substitutional Al on the Hf site with a paired O vacancy at the 180° domain boundary on the (010) plane in polar Pca2₁ HfO$_{2}$, tetragonal mode preserved across the wall, polar layers in registry, charge state +1, defect pair at (0, 0, 0) and (0.25, -0.25, -0.25) in the nonpolar parent cell, 3-fold coordinated O site, one pair per 53 Å² of wall, wall motion with O remaining inside its cation tetrahedron by LDA on r2SCAN+rVV10 geometries (remark: not checked against measurements; uncorrected for its images' field, which can attract the wall; may be far too low, as this method favours a form midway through the step) => barrier for the wall to step through the defect (easier direction) 0.028 eV, barrier for the wall to step through the defect (harder direction) 0.134 eV
(Fe_Ti–V_O) defect associate at the 180° domain wall lying in the (100) plane of tetragonal BaTiO$_{3}$, a and b lattice-matched to SrTiO$_{3}$, defect complex of charge +1 at fractional coordinates (0.5, 0.5, 0.5) and (0, 0.5, 0.5) of the nonpolar parent phase, one per 65 Å² of wall, flat-wall motion imposed by LDA on r2SCAN+rVV10 geometries (remark: not checked against measurements; uncorrected for its images' field, which can attract the wall; may not be converged with the cell's length) => barrier for the wall to step through the defect (easier direction) 0.242 eV, barrier for the wall to step through the defect (harder direction) 0.275 eV, highest overall climb for the wall to pass the defect (easier direction) 0.421 eV, highest overall climb for the wall to pass the defect (harder direction) 0.428 eV
tetragonal PbTiO$_{3}$, 180° DW, (110) wall plane, V_O at the wall, a and b locked to those of SrTiO$_{3}$, defect with q = +2 at (0.5, 0.5, 0) (non-polar parent cell, fractional), A$_{wall}$ = 91 Å² per defect by r2SCAN on r2SCAN+rVV10 geometries (remark: not checked against measurements; uncorrected for its images' field, which can attract the wall) => barrier for the wall to step through the defect (easier direction) 0.030 eV, barrier for the wall to step through the defect (harder direction) 0.031 eV, highest overall climb for the wall to pass the defect (easier direction) 0.632 eV, highest overall climb for the wall to pass the defect (harder direction) 0.633 eV
Lu in place of Al at the 180° domain wall on (10-10) in wurtzite AlN, the zigzag inversion boundary IDB*, charge 0, one defect per 185 Å² of wall, wall moving held flat by LDA on r2SCAN+rVV10 geometries (remark: not checked against measurements) => barrier for the wall to step through the defect (easier direction) 5.715 eV, barrier for the wall to step through the defect (harder direction) 5.840 eV, highest overall climb for the wall to pass the defect (easier direction) 5.850 eV, highest overall climb for the wall to pass the defect (harder direction) 5.850 eV, barrier for the same area of wall without the defect 5.791 eV
Gd in place of Al at the 180° domain wall on (10-10) in wurtzite AlN, the zigzag inversion boundary IDB*, charge 0, one defect per 185 Å² of wall, wall moving held flat by r2SCAN on r2SCAN+rVV10 geometries (remark: not checked against measurements) => barrier for the wall to step through the defect (easier direction) 5.979 eV, barrier for the wall to step through the defect (harder direction) 6.116 eV, highest overall climb for the wall to pass the defect (easier direction) 6.091 eV, highest overall climb for the wall to pass the defect (harder direction) 6.135 eV, barrier for the same area of wall without the defect 6.017 eV
Y-for-Hf substitution at the (010)-plane 180° ferroelectric domain wall in o-phase (Pca2_1) HfO$_{2}$, with the tetragonal pattern reversed and the polar layers in register, which is locally Pbca, at -2% biaxial strain across the polar axis, charge -1, defect at (0, 0, 0) of the non-polar parent's cell, one defect per 52 Å² of wall, wall moving with oxygen crossing the cation plane by r2SCAN+rVV10 (remark: not checked against measurements; uncorrected for its images' field, which can attract the wall) => barrier for the wall to step through the defect (easier direction) 0.816 eV, barrier for the wall to step through the defect (harder direction) 0.882 eV, highest overall climb for the wall to pass the defect (easier direction) 0.848 eV, highest overall climb for the wall to pass the defect (harder direction) 0.882 eV